Computed values

WLiK2Sb3O12 in P312, #149, temperature: 300 | r²SCAN | phonon thermal conductivity κ_ph in the direction where it is highest, from the Boltzmann equation with r2SCAN at room temperature 3.53 W/(m K) | r2SCAN phonon thermal conductivity κ_ph in the direction of poorest heat conduction at room temperature 0.60 W/(m K) | maximum-to-minimum directional phonon thermal conductivity ratio at room temperature from the r²SCAN functional 5.9 | r2SCAN-BTE orientationally averaged lattice thermal conductivity at room temperature in the isotopically pure limit 2.56 W/(m K) | mean fractional phonon linewidth ⟨Γ/ω⟩ at room temperature from r²SCAN 3.0 % | fraction of the phonon thermal conductivity carried by interband tunneling at room temperature (r2SCAN BTE) 10 %
Rh2CaO4 in Pnma, #62 | r²SCAN | crystal density 6.79 g/cc | E_compound − E_competing phases -45 meV/atom | atomisation energy per atom 5.14 eV/atom